compound	symmetry	system	functional	remark	result
RuO<sub>4</sub> on Al-terminated RuAl(100)	-	-	rev-vdW-DF2	this method missed its lab check; the surface itself rearranges	E<sub>ad</sub> (negative = bound) -7.87 eV; energy of formation from Ru(s), H<sub>2</sub>O(g) and H<sub>2</sub>(g) -1.47 eV
InGaZnO<sub>4</sub>	P2/m	V<sub>In</sub>-N<sub>O</sub>, Ga and Zn ordered in rows, charge 0, spin 1, on the In site with 6 O at a mean 2.19 Å and the O site with 1 Ga and 3 In at a mean 2.15 Å, about C1 symmetry, nucleus: Zn with 4 O at 1.94 to 2.19 Å and 1 N at 2.13 Å, 2.13 Å from the atom with the most spin	DD-PBE0 on HSE06 geometries	-	quadrupole coupling constant of ⁶⁷Zn 12.2 MHz; atomic spin population (Voronoi partitioning) 0.054 electrons
Ta(NMe2)5 adsorbed on Si(110), with one H on each top Si atom	-	non-dissociative adsorption, θ = 0.80 nm⁻²	rev-vdW-DF2//r²SCAN+rVV10	not checked against measurements	energy of adsorption, negative when adsorption is favorable -0.66 eV
Heusler ScNi<sub>2</sub>Ga	-	-	LAK	not checked against measurements	areal ballistic conductance for transport normal to the (001) plane 0.743 ×10¹⁵ S/m²; areal ballistic conductance for transport normal to the (110) plane 0.858 ×10¹⁵ S/m²; areal ballistic conductance for transport normal to the (111) plane 0.932 ×10¹⁵ S/m²; mean ballistic G/A, averaged over all planes 0.854 ×10¹⁵ S/m²
clean Ru(0001)	-	reaction Ru(chd)(CO)3 → C9H7O3Ru* + H* (by C-H scission; Ru(chd)(CO)3 = tricarbonyl(1,3-cyclohexadiene)ruthenium) at a full inhibitor layer of (dimethylamino)trimethylsilane (bound by SiMe3(NMe2) → SiC5H14N* + ½ H2; 1.9 per nm²), in-plane cell area 1.57 nm²	rev-vdW-DF2//r²SCAN+rVV10	not checked against measurements; the inhibitors move aside, over an unknown barrier	ΔE<sub>rxn</sub> (separated reactants → adsorbed products) -1.94 eV
gas-phase dissociative electron attachment e⁻ + AsEt3 → AsEt2⁻ + C2H5	-	-	PBE0-D3(BJ)//ωB97X-D3(BJ)	not checked against measurements	reaction threshold energy from thermochemistry at 0 K 1.82 eV
bilayer of WSSe (Se-W-S from the bottom) on MoSSe (Se-Mo-S from the bottom) sliding from AbA BaB to AbA CbC stacking	-	site letters run upward, cations lowercase and anions uppercase, layers constrained to equal in-plane lattice constants	optB86b-vdW	not checked against measurements	in-plane lattice constant 3.229 Å; change in the electrostatic potential discontinuity, top-side minus bottom-side vacuum 16.1 mV; 2D switchable OOP polarization (half the absolute change in dipole moment per area) 0.071 pC/m
reaction 25/8 IrSi(s) + IrCl(CO)3(g) → 11/8 Ir3Si(s) + 3/2 SiO2(s) + 3 C(s) + 1/4 SiCl4(g)	-	-	optB88-vdW//rev-vdW-DF2	this method missed its lab check, putting depositions too far uphill	electronic reaction energy ΔE<sub>r</sub> -7.94 eV; ΔG at 200 °C with each gas at 1 bar -6.50 eV; ΔG at 300 °C with each gas at 1 bar -6.23 eV; ΔG at 400 °C with each gas at 1 bar -5.94 eV
4H-SiC	P63mc	Mg on C's site, 4H polytype, quasi-cubic (k) C site, charge +2, 2 unpaired electrons, Mg relaxed off the site, no free-carrier scattering, 1e20 defects/cm³	r²SCAN + T-matrix and Boltzmann transport	this method missed its lab check on dopants that give free carriers; the defect's scattering is probably a little low; leaves out scattering by the defect's spin or reorientation; may not be converged in the phonon mesh	in-plane (⊥ c) lattice thermal conductivity at 300 K 159 W/m·K; lattice thermal conductivity along the c axis at 300 K 153 W/m·K
pair of neutral F and Mo atoms in vacuum	-	lowest-energy state found, zero impact parameter, as a function of c.m. collision energy	scalar-relativistic CCSD(T)	not checked against measurements	r<sub>min</sub>(E = 1 eV) 1.439 Å; r<sub>min</sub>(E = 3 eV) 1.387 Å; r<sub>min</sub>(E = 10 eV) 1.255 Å; r<sub>min</sub>(E = 30 eV) 1.078 Å; r<sub>min</sub>(E = 100 eV) 0.851 Å; r<sub>min</sub>(E = 300 eV) 0.658 Å
Cl-terminated Si(001)-(2×1) except at the reaction site	-	reaction Cl* + H* → HCl(g) (recombinative desorption) at the two atoms of one dimer (Si-Cl and Ge-H), in-plane supercell area 2.36 nm²	HSE06-D3(BJ)//r²SCAN+rVV10	r2SCAN+rVV10 missed its lab check on barriers	activation energy 2.11 eV; ΔE‡_rev (adsorbed products) 0.16 eV; maximum uphill energy along the full pathway through desorption, from any state to any later one 2.60 eV
Ta,N-codoped polar orthorhombic ZrO<sub>2</sub> (Pca2₁) with Ta on 6.25% of cation sites and N on 3.12% of anion sites	-	zero stress, one Zr<sub>30</sub>Ta<sub>2</sub>O<sub>62</sub>N<sub>2</sub> special quasirandom structure (SQS)	LDA	-	mean strain-clamped static permittivity, electronic plus ionic 25.2; low-frequency dielectric constant along [100], the long axis, at constant strain 21.7; low-frequency dielectric constant along [010], clamped cell 27.4; ε<sub>cc</sub>(0) at fixed strain, c being the polar axis 26.7
aqueous-phase silicon–nitrogen bond hydrolysis assisted by H<sub>3</sub>PO<sub>4</sub> in silicon nitride modeled as the Si(NHSiH<sub>3</sub>)<sub>2</sub>(NH<sub>2</sub>)-NH<sub>2</sub> cluster	-	plus 3 explicit H2O, etchant conc. 1 M, proceeding associatively	LC-ωPBE-D3(BJ)/SMD//B3LYP-D4	this method missed its lab check; ωB97M-V's Si-N barriers are far below those from measured etch rates	Δ‡G at 25 °C (greatest increase from the reactants or any preceding local minimum, counting those off the path) 75.6 kJ mol⁻¹; base-10 logarithm of the per-bond Eyring rate in s⁻¹ at 25 °C and an etchant concentration of 1 mol L⁻¹ -0.5
crystalline SiGe (F-43m) containing 6.25 Tl_Ge impurities per hundred Ge sites (1.5×10²¹ cm⁻³)	-	ordered alloy, periodically repeated neutral dopants, lattice constants fixed at the undoped r2SCAN values, no SOC	LAK on r²SCAN geometries	not checked against measurements	E<sub>VBM</sub> − E<sub>F</sub> of the pure host at equal hole concentration with a homogeneous compensating background charge 0.440 eV
loss of one H atom from adsorbed HCO to the Mo(110) surface, leaving CO* and H*	-	-	harmonic transition-state theory on r²SCAN+rVV10//rev-vdW-DF2	the same calculation in rev-vdW-DF2 missed its lab check on barriers	decadic logarithm of the forward rate coefficient in s⁻¹ at 200 °C 7.3; decadic logarithm of the forward rate coefficient in s⁻¹ at 300 °C 8.4; decadic logarithm of the forward rate coefficient in s⁻¹ at 400 °C 9.2; log10 of the reverse reaction rate per site in s⁻¹ at unit coverages and 300 °C 5.3
Hf(NH<sub>2</sub>)Cl<sub>2</sub>(ads) → HfCl<sub>2</sub>(ads) + NH<sub>2</sub>(ads) on mixed-terminated (Hf/N) HfN(100)	-	-	harmonic transition-state theory on optB88-vdW//rev-vdW-DF2	the same calculation in rev-vdW-DF2 missed its lab check on barriers; the program warned about an electronic state	log10 of the reverse reaction rate per site in s⁻¹ at unit coverages and 300 °C 9.0
gas-phase dissociative electron attachment e⁻ + W(O)Me2 → W(O)Me⁻ + CH3	-	-	PBE0-D3(BJ)//ωB97X-D3(BJ)	not checked against measurements; a ground state's spin is unsure	reaction threshold energy from thermochemistry at 0 K 2.07 eV
reaction Ir(acac)* → Ir(CH3C(O)CC(CH3)O)* + H* on Ir(211)	-	acac: acetylacetonate	rev-vdW-DF2	this method missed its lab check	E<sub>a</sub> from the adsorbed reactant 0.76 eV
vacuum-separated ZrO<sub>2</sub> (101) slab containing 2 cation planes and constructed from the tetragonal structure (space group P42/nmc)	-	Miller indices referred to a 3.6 × 3.6 × 5.2 Å cell, 4 H<sub>2</sub>O adsorbed per 45 Å² surface cell on each side	one-shot HSE06 on r²SCAN+rVV10 orbitals and geometries	not checked against measurements; sensitive to the arrangement of H	change in ionization potential relative to the bare film (from the bulk VBM, averaged over both surfaces) -1.60 eV
dried amorphous SiO<sub>2</sub> substrate with exposed, strained silicon sites and 1.4 × 10¹⁴ free OH groups per cm²	-	O atom (in C3H5O2; bonded to C, and to Si of the surface) of reacted EtCOOH (split into C3H5O2 (on Si) and H (on O)), surface coverage 0.69 nm⁻²	HSE06 ΔSCF on r²SCAN+rVV10 geometries	its lab check passed, but had no case like this; one small patch, and a learned potential made the glass; the surface is metastable, as it has a lower form; other products may be lower	O 1s core-electron binding energy (CEBE) from the adsorbate-free substrate's vacuum level on a scale anchored to one measured line 539.09 eV; O 1s binding energy shift relative to the substrate peak 0.93 eV
B–O bond scission by H<sub>3</sub>PO<sub>4</sub>(aq) in the B(OH)<sub>2</sub>-OSi(OH)<sub>3</sub> cluster model of borosilicate glass	-	plus 3 explicit H2O, etchant conc. 1 M, proceeding associatively	PBE0-D3(BJ)/SMD//B3LYP-D4	this method missed its lab check	Gibbs energy of activation at 25 °C taken as the largest increase from the reactants or any preceding minimum 45.8 kJ mol⁻¹; base-10 logarithm of the per-bond Eyring rate in s⁻¹ at 25 °C and an etchant concentration of 1 mol L⁻¹ 4.8
β-Si<sub>3</sub>N<sub>4</sub>(0001) with mixed OH/NH termination (6.0 and 6.0 groups per nm², respectively)	-	reaction O-[C3H9Si]* + Ru(EtCp)2 → O-Ru(EtCp)* + [C3H9Si]EtCp (Ru(EtCp)2 = bis(ethylcyclopentadienyl)ruthenium) at a full inhibitor layer of (dimethylamino)trimethylsilane (bound by SiMe3(NMe2) + H* → SiC3H9* + C2H7N; 2.0 per nm²), 1.50 nm² slab cell, gas phase at 10 Pa	transition-state theory on rev-vdW-DF2//r²SCAN+rVV10	not checked against measurements; from a constrained structure, not a true saddle; the slab has a lower form; with estimated vibrations	common logarithm of the forward reaction rate coefficient (per second, from the adsorbed state) at 250 °C -37.8
Al-substituted polar orthorhombic ZrO<sub>2</sub> with Al on 6.25% of cation sites and 1.56% of the O sites vacant to compensate it	-	(001) film with ε<sub>xx</sub> = ε<sub>yy</sub> = -1% in the film plane, one Zr<sub>30</sub>Al<sub>2</sub>O<sub>63</sub> SQS supercell, homogeneous reversal via space group Pbcm, O atoms traversing the cation planes	r²SCAN+rVV10	this method missed its lab check; real films switch at far lower fields	intrinsic coercive field for forward switching, from the steepest slope of the energy path 16.1 MV/cm; intrinsic coercive field from the maximum slope of the switching path, backward 11.6 MV/cm
an isolated pair of neutral Ar and Fe atoms	-	lowest electronic state found, head-on collision, by centre-of-mass energy	scalar-relativistic ωB97M-V	not checked against measurements	r<sub>min</sub>(E = 1000 eV) 0.4837 Å; r<sub>min</sub>(E = 3000 eV) 0.3242 Å